decomposition of surface-bound BF3 to surface-bound BF2 and fluorine adatom on Rh(111) | optB88-vdW//rev-vdW-DF2 (remark: not checked against measurements) | reaction energy at infinite separation of the adsorbed species: 0.96 eV
decomposition of surface-bound Zn(C2H5)F to surface-bound Zn(C2H5) and fluorine adatom on Ru(0001) | optB88-vdW//rev-vdW-DF2 (remark: this method puts whole depositions too far uphill) | reaction energy at infinite separation of the adsorbed species: -0.04 eV
conversion of adsorbed cyclo[CCHCHCHCH] to adsorbed CHCHCHCCH on HfN(100) terminated by both Hf and N | r2SCAN+rVV10//rev-vdW-DF2 (remark: not checked against measurements; the program warned about an electronic state) | reaction energy at infinite separation of the adsorbed species: 1.18 eV
RuO3(OH)(a) → RuO4(a) + H(a) on the Al-terminated (100) face of RuAl | RPBE//rev-vdW-DF2 (remark: this method puts whole depositions too far uphill; the surface itself rearranges) | reaction energy at infinite separation of the adsorbed species: 0.54 eV